Q: What does r2SCAN+rVV10 give for Co2AuSe4 (cobalt gold selenide) (Fd-3m, no. 227)?
A: The V/N is 18.6 Å3/atom.

Q: What does r2SCAN give for the (110) surface of Li2NiGe (lithium nickel germanide) (F-43m, no. 216) (spin-restricted)?
A: The WF is 3.78 eV.